elementary step cyclo[CCHCH2CH(O)CHCH]* → cyclo[CCHCHCH(O)CHCH]* + H* on the Ru(10-15) surface by RPBE//rev-vdW-DF2 (remark: not checked against measurements) -> reaction energy relative to isolated adsorbed species, without coadsorbate interactions -0.58 eV
a-SiO2 with an OH site density of 4.1 sites/nm², reaction O-H* + HfI4 → O-HfI3* + HI at a full inhibitor layer of butylphosphonic acid (bound by BuPO3H2 + OH* → PC4H10O3* + H2O; 3.4 per nm²), less one molecule per cell,, 1.45 nm² cell by optB88-vdW//r2SCAN+rVV10 (remark: not checked against measurements; one patch of a glass that a learned potential made; the slab has a lower form) -> energy of the adsorbed products relative to the separated reactants -0.81 eV
reaction MoCpN(CO)2* → MoCpN(CO)* + CO* on Mo(110) by optB88-vdW//rev-vdW-DF2 (remark: this method puts whole depositions too far uphill) -> reaction energy relative to isolated adsorbed species, without coadsorbate interactions 0.52 eV
the reaction SiI* → I* + Si* on Mo/Si-terminated tetragonal MoSi2(110) by r2SCAN+rVV10//rev-vdW-DF2 (remark: not checked against measurements) -> reaction energy relative to isolated adsorbed species, without coadsorbate interactions -0.42 eV
surface step CCHCH2CCCH2CH2CHO* + O* → CCHCH2CCCH2CH2CO* + OH* on the (211) face of iridium by optB88-vdW//rev-vdW-DF2 (remark: not checked against measurements) -> reaction energy relative to isolated adsorbed species, without coadsorbate interactions -0.21 eV